We ran r²SCAN+rVV10 on the reaction Nb-O + CH3OH → Nb-OCH3 + H-O of one molecule with one Nb-O bond in non-crystalline Nb2O5 (before reaction, with the molecule by one 3.39 Å bond chosen for a low TS, which joins the attacked Nb (5 O neighbours) and the leaving O (2 Nb neighbours, at 113° and 134° to the bond)) (remark: a learned potential made the glass; other bonds change too) and found that its Bader charge on the attacked Nb atom is 2.78 e, its Bader charge on the leaving O atom is -1.09 e, its Bader charge on the O atom of the molecule is -1.25 e and its partial charge (Bader) on the transferred H is 0.67 e.